Calculations on rock-salt SnSe [Fm-3m] with PET-MAD-S 1.6 (machine-learned potential) yield a ΔHf of -0.42 eV atom⁻¹. Experiment gives SnSe (Pnma) a formation enthalpy of -21.7 kcal/mol (298 K, hot-zone calorimetry).

Calculations on MnAg2GeTe4 [I-42m] with DFT (PBE) (remark: not the ground state) yield a density of states N(E) averaged over approximately EF ± 0.2 eV of 0.314 states/eV per atom, a spin polarization near EF of 31.98 % and a highest spin magnetic moment among all atomic sites of 4.474 μ_B.

Calculations on La2RuVO6 [P4/mmm] (at 5 GPa) with WC yield a spin polarization near EF of 60.69 %.

Calculations on SbNbS4 [Cm] with r2SCAN+D3(BJ) yield a density of states N(E) averaged over approximately EF ± 0.2 eV of 0.184 states/eV per atom.